Calculated properties

According to DFT-r2SCAN, Ba₂CrNbO₆ [Fm3̄m, #225] (remark: not the ground state) has a CBM effective mass of 0.63 m₀.
At the DFT-r2SCAN level, Ba₃SrTaNbSe₉ [P3m1, #156] shows a CBM effective mass of 0.31 m₀.
According to r²SCAN+D3(BJ), SnSi₂P₃ [P1, #1] (remark: doubtful) has a CBM effective mass of 0.29 m₀.
At the SCAN level, NaAgGa2Te4 [I-4] shows a CBM effective mass of 0.11 m₀.
According to DFT-r2SCAN, YSc2InN4 [P4mm] has a CBM effective mass of 0.31 m₀.
According to DFT-PBEsol, PbMg₂SeTe₂ [Cm, #8] has a CBM effective mass of 0.56 m₀.
At the mBJ level, Cs₂TlVSe₄ [I4̄2m, #121] (remark: doubtful) shows a CBM effective mass of 1.99 m₀.
At the DFT-PBEsol level, Mg₄SnS₃Se₂ [Imm2, #44] shows a CBM effective mass of 0.34 m₀.
According to DFT-PBEsol, CsGeF₃ [P2₁/m, #11] (remark: doubtful: two programs disagree under PBEsol) has a CBM effective mass of 2.22 m₀.
According to LAK, YScAlN₃ [P3m1, #156] (+2% uniaxial strain along [0001], other dimensions held) has a CBM effective mass of 0.34 m₀.
According to DFT-PBEsol, Fr₅CuO₂Te [P4/mmm, #123] (remark: doubtful: the gap is so narrow that the bands may be inverted) has a CBM effective mass of 0.35 m₀.
According to TASK, InScB₂N₄ [I4̄2m, #121] has a CBM effective mass of 0.60 m₀.
According to DFT (LDA), TaPtAl [F4̄3m, #216] has a CBM effective mass of 0.13 m₀.
According to DFT-PBEsol, GaAlPSb [Pmm2] (remark: doubtful: the gap is so narrow that the bands may be inverted) has a CBM effective mass of 0.15 m₀.
At the MVS level, SrMgO₄ [C2, #5] shows a CBM effective mass of 1.53 m₀.
At the HLE17 level, Ba₂SrCaS₄ [P2/m, #10] (remark: doubtful) shows a CBM effective mass of 0.53 m₀.